HSE06 (partly with r2SCAN force constants) + T-matrix predicts that the Fe interstitial (Fe_i) in 4H-silicon carbide (P6_3mc) (4H, neutral charge state, 2 unpaired electrons) (remark: not checked against measurements; leaves out scattering by the defect's spin or reorientation; from a small supercell, whose images affect the defect strongly) has a phonon-scattering resonance frequency f_res of 2.8 THz.

r2SCAN + T-matrix predicts that O on C's site in C (Fd-3m) (charge -1, 1 unpaired electron) (remark: not checked against measurements; leaves out scattering by the defect's spin or reorientation; rough, as its spin state depends on the k-points) has a phonon-scattering resonance frequency f_res of 9.6 THz.

r2SCAN + T-matrix gives Bi incorporated on the Al sublattice in AlN (aluminum nitride) (charge state +2) (remark: not checked against measurements; the defect's scattering is probably a little low; a weak resonance can come from the cell's size) a phonon-scattering resonance frequency f_res of 3.0 THz.

r2SCAN + T-matrix gives In on Si's site in β-Si3N4 (P63/m) (charge -1) (remark: not checked against measurements; the defect's scattering is probably a little low; a weak resonance can come from the cell's size; this method makes the pure crystal's conductivity far too high) a phonon-scattering resonance frequency f_res of 3.6 THz.